Calculated properties

r2SCAN + one-dimensional multiphonon theory with HSE06 coupling gives iridium incorporated on the aluminum sublattice in wurtzite aluminium nitride (P6₃mc, hexagonal) (net spin 3 μB at charge -1 and 2 μB at charge -2) (remark: from an extrapolated curve; such values missed their lab check badly, and real capture can be far faster) a direct multiphonon capture cross-section at 300 K (electron capture at charge -1) of 5.2e-17 cm².

PBEsol on r2SCAN geometries predicts that the lanthanum interstitial in WN (tungsten mononitride) (Pm-3m, cubic) (remark: not checked against measurements; a lower resting form isn't counted) has a solution energy (against bulk La) of 3.22 eV.

HSE06 (partly with r2SCAN force constants) + T-matrix and Boltzmann transport gives Cr on Ga's site in β-Ga2O3 (C2/m) (octahedral Ga site, charge +1, 2 unpaired electrons, no free-carrier scattering, averaged over directions) (remark: the same calculation in r2SCAN missed its lab check on dopants that give free carriers; the defect's scattering is probably a little low; leaves out scattering by the defect's spin or reorientation; the change in the bonds probably reaches beyond the atoms calculated) a threshold defect concentration (lowering the lattice thermal conductivity at 300 K by 10%) of 6.8e+19 cm⁻³.

PBEsol predicts that a defect pair of an oxygen-site vacancy and carbon incorporated on the oxygen sublattice in MgO (magnesia) (Fm-3m, cubic) (in the lowest form on its migration path) (remark: a rival form or path lies close; not checked against measurements) has a relaxation volume (charge -2, Fermi level at the valence band top) of 17.4 Å³ and a relaxation volume (charge -2, Fermi level at the conduction band bottom) of -2.1 Å³.

r2SCAN on HSE06 geometries predicts that a defect pair of the hydrogen interstitial and magnesium incorporated on the hafnium sublattice in ordered Hf₀.₅Zr₀.₅O₂ (Pc, monoclinic) (polar orthorhombic phase, Hf and Zr in alternate (001) planes, charge 0, spin 1/2, about C1 symmetry) (remark: this charge is never the stable one) has a net spin on all the H atoms of 0.00 electrons, a net spin on all the Hf atoms of -0.01 electrons, a net spin on all the Mg atoms of -0.01 electrons, a net spin on all the O atoms of 1.03 electrons and a net spin on all the Zr atoms of -0.02 electrons.

rev-vdW-DF2 predicts that the elementary step CH₂CCH* + * → CH₂C* + CH* on Pt(111) (remark: not checked against measurements) has a reaction energy (each species adsorbed separately) of -0.59 eV.

rev-vdW-DF2 predicts that the band of the C-H stretch of CH2 bonded to two C (the higher in wavenumber of 2 such; one mode per cell) at the reacting site after the step Ru(chd)(CO)3 → Ru(chd)(CO)2* + CO (chd = 1,3-cyclohexadiene) on (0001) surface of β-Si₃N₄ bearing 6.0 NH₂ and 6.0 NH per square nanometer (1.5 nm² cell) (remark: not checked against measurements; the product may have lower forms) has an infrared intensity (per cell, field normal to the surface) of 8.9 km/mol.

r2SCAN predicts that an O atom (bonded to 3 In and 1 Ga; 3.85 Å from the defect) at an O vacancy (charge 0; the missing O was bonded to 1 In and 2 Zn; nearest metals Zn at 1.6 Å, In at 1.6 Å, Zn at 1.9 Å, Ga at 3.4 Å and Ga at 3.6 Å) in amorphous multicomponent oxide with In, Ga and Zn cations in a mole ratio of 1:2:1 (remark: not checked against measurements; a learned potential made the glass; with the core hole its sign may differ) has an initial-state O 1s binding-energy shift (relative to its element's mean in the defect-free film) of 0.05 eV and an initial-state O 1s binding-energy shift (relative to the same atom without the defect) of -0.18 eV.

RPBE on rescaled r2SCAN geometries predicts that the Ni_Cu–F_Cu defect pair in Cu (copper) (Fm-3m, cubic) (108-site supercell, 3.99 Å apart, on lattice sites 3.57 Å apart, sharing no host neighbours) (remark: the same calculation in r2SCAN missed its lab check on indium's pairs in Cu and Ag) has a binding energy (positive if they attract) of -0.006 eV.

HSE06 on r2SCAN geometries predicts that an O atom (bonded to 3 In and 1 Ga; 2.78 Å from the defect) at an O vacancy holding one H (charge +1; as H on metal; the missing O was bonded to 3 In; nearest metals In at 2.2 Å, In at 2.5 Å, In at 2.6 Å, In at 2.8 Å and Ga at 3.0 Å) in amorphous In-Ga-O with In:Ga = 3:1 (remark: such values missed their lab check; a learned potential made the glass) has a quadrupole coupling C_Q of ¹⁷O of 2.80 MHz.

PBEsol on r2SCAN geometries predicts that Al on Si's site (3.0 Å into the amorphous SiO2 from the electrode's outer plane; nearest its centre are Al at 0.0 Å, O at 1.7 Å and O at 1.7 Å) in a stack of W(110)/amorphous SiO₂/W(110) with an excess of 1.8 O atoms nm⁻² (remark: atoms' shifts narrowly missed their lab check; one small model of the interface; the stack has a lower, rebuilt form; includes a wider rearrangement of the stack) has an initial-state Si 2p binding-energy shift caused by the defect (one atom 3.1 Å from the defect's centre) of -0.45 eV, an initial-state W 4f binding-energy shift caused by the defect (one atom 3.2 Å from the defect's centre) of -0.26 eV, an initial-state Si 2p binding-energy shift caused by the defect (one atom 3.3 Å from the defect's centre) of -0.49 eV, an initial-state O 1s binding-energy shift caused by the defect (one atom 3.4 Å from the defect's centre) of -0.54 eV, an initial-state O 1s binding-energy shift caused by the defect (one atom 3.5 Å from the defect's centre, the lower in value of 2 sorts there) of -0.35 eV and an initial-state O 1s binding-energy shift caused by the defect (one atom 3.5 Å from the defect's centre, the higher in value of 2 sorts there) of 0.12 eV.

RPBE//rev-vdW-DF2 predicts that the reaction Al(iPr-amd)* → Al* + iPr-amd* on Al/Cu-terminated η2-CuAl(001) (axes b < c < a) (iPr-amd: N,N'-diisopropylacetamidinate) has an activation barrier from the adsorbed reactant of 0.86 eV.

rev-vdW-DF2 gives *TiCl₃ → *TiCl₂ + *Cl on the Si/Ti-terminated Ti₅Si₃(0001) facet (remark: the program warned about an electronic state) a Ti-Cl distance in the transition state (breaking bond) of 2.91 Å, a magnitude of the transition state's imaginary frequency (rigid slab) of 97 cm-1, a net Bader charge on the adsorbate in the transition state of -0.73 e and a zero-point correction to the forward barrier of -0.01 eV.

RPBE on r2SCAN geometries predicts that vacancy-assisted potassium migration in ZrB₂ (zirconium boride) (P6/mmm, hexagonal) (on Zr's site, paired with a vacancy of Zr) (remark: not checked against measurements; may not be converged with the cell's size) has a solute-vacancy binding energy (positive if they attract) of -0.28 eV.

r2SCAN+rVV10 gives free-standing monolayer 1H-MoS₂ at 2% biaxial tension with two S vacancies, one in each face and as close as possible, plus one adsorbed Pt atom (where it lands) (remark: this method missed its lab check) a distance from the sheet's mid-plane of 1.89 Å.

r2SCAN gives an O atom (bonded to 2 In and 2 Zn; 2.54 Å from the defect) at an O vacancy with one H 3.4 Å away (charge -1; as H on metal; the missing O was bonded to 3 In and 1 Zn; the metals nearest to the vacant site are In at 1.7 Å, In at 2.0 Å, In at 2.4 Å, In at 2.5 Å and Zn at 3.7 Å) in amorphous In-Zn-O with In:Zn = 5:1 (remark: such values missed their lab check; a learned potential made the glass; the structure isn't a minimum in HSE06; it may ionize in a larger cell; metals trap two of the electrons, and in HSE06 such forms are almost never as stable as charge +1) a quadrupole coupling C_Q of ¹⁷O of -1.81 MHz and a field-gradient asymmetry η of 0.75.

LDA + Kubo-Greenwood on PBEsol geometries predicts that randomly placed In atoms on Rh sites in Rh (Fm-3m) (2.9 per 100 lattice sites, atoms at rest, averaged over directions) has a residual resistivity of 9.8 μΩ cm and a residual resistivity per defect concentration of 3.4 μΩ cm per % of sites.

r2SCAN gives palladium incorporated on the gallium sublattice in zinc-blende gallium(III) arsenide (F-43m, cubic) (net spin 2 μB at charge -1 and 1 μB at charge -2) (remark: the spin is unsure; such energies were too low in their lab check) a vertical photoionization energy (electron release from charge -2) of 0.16 eV and a vertical emission energy if radiative (hole capture at charge -2) of 0.80 eV.

r2SCAN+rVV10 gives a top Cu atom (originally bonded to 1 O) carrying 1 Cl and 2 NH3 (the surface has 1 H on its O atoms) on clean (111) surface of Cu₂O (1.24 nm² cell) (remark: a state may be metastable; another spin state is close in energy; its electronic state is in doubt) a Bader charge of the Cu atom of 0.57 e, a total Bader charge of the ligands of -0.36 e, an outward displacement of the Cu atom of 2.99 Å and a number of the Cu atom's remaining bonds to the surface of 0.

ωB97M-V//r2SCAN+rVV10 predicts that the reaction Al* + 3 F* + HCOOH(g) → Al vacancy + AlF2(HCOO)(g) + HF(g) at a top Al atom (originally bonded to 5 F) on α-AlF3(11-20) (1.39 nm² cell) (remark: r2SCAN+rVV10 missed its lab check on which materials etch) has an overall reaction energy per atom removed of 3.72 eV.

rev-vdW-DF2 predicts that the CH₃CH(CH₃)NCHCH₃* → CH₃CH(CH₃)NCCH₃* + H* step on a θ-CuAl₂(101) slab with mixed Al/Cu termination (remark: this method missed its lab check) has an activation barrier from the adsorbed reactant of 0.83 eV and an energy of the transition state relative to the gas-phase reactant of -0.46 eV.

r2SCAN+rVV10 predicts that the reaction Sn-O + HF → Sn-F + H-O of one molecule with one Sn-O bond in amorphous ZnSnO3 (at one 2.05 Å bond picked for a low transition state, with the attacked Sn bonded to 6 O, and the leaving O to 3 Sn at angles of 109° and 144° to the bond, at the transition state) (remark: a learned potential made the glass; the attacked bond doesn't fully break) has a Bader charge of the attacked Sn of 2.54 e, a Bader charge of the leaving O of -1.33 e, a Bader charge of the molecule's F of -0.79 e and a Bader charge of the transferred H of 0.67 e.

ωB97M-V/SMD//B3LYP-D4 with no outer waters predicts that aqueous [Mo(C6H4O2)(OH)2(H2O)2] (distorted octahedral, triplet, ligand bound by 2 phenolic O; ligand, in any protonation state: catecholate) has an intrinsic atomic orbital charge on Mo of 1.68 e, an intrinsic atomic orbital charge on the catecholate ligand of -1.12 e, a mean intrinsic atomic orbital charge per water ligand of 0.16 e, a mean intrinsic atomic orbital charge per hydroxide ligand of -0.44 e, an intrinsic atomic orbital charge on the most positive H of 0.444 e and a spin population on Mo of 1.87.

r2SCAN gives an O atom (bonded to 3 In and 1 Zn; 2.65 Å from the defect) at an O vacancy holding one H (charge -1; as H on metal; the missing O was bonded to 3 In and 1 Zn; nearest metals In at 2.1 Å, In at 2.1 Å, Zn at 2.2 Å, In at 2.6 Å and Zn at 3.7 Å) in amorphous multicomponent oxide with In, Ga and Zn cations in a mole ratio of 10:1:1 (remark: not checked against measurements; a learned potential made the glass; it may ionize in a larger cell; metals trap two of the electrons, and in HSE06 such forms are almost never as stable as charge +1; without the cell's charged background, about 0.2 eV higher per unit of positive charge; with the core hole its sign may differ) an initial-state O 1s binding-energy shift (relative to its element's mean in the defect-free film) of 0.11 eV and an initial-state O 1s binding-energy shift (relative to the same atom without the defect) of -0.39 eV.